Simulation summary

With HSE, we obtain for a K2HgGeSe4(100) slab (space group I-42m) (film 11.9 angstroms in thickness) a specific surface energy of 0.18 J/m².